Computed values

We ran PBE0-D3(BJ) on r2SCAN+rVV10 geometries on the reaction B-O + H2O → B-OH + H-O of one molecule with one B-O bond in BPSG oxide with atomic ratios B/Si = 3/14 and P/Si = 2/14 (simulation cell Si₂₈B₆P₄O₇₅) (at one 1.36 Å bond selected for low product energy, attacked B coordinated by 3 O, leaving O by 1 B and 1 Si, B–O–Si angle 149°) (remark: the same calculation in r2SCAN+rVV10 missed its lab check on reaction energies; the glass is a bond-switching model; other bonds change too) and found that its ΔrE relative to the infinitely separated molecule and glass, negative if exoergic is -0.85 eV.